Calculated properties

* Pt₆SrB₂ (P6/mmm): optB86b-vdW energy of formation -0.51 eV per atom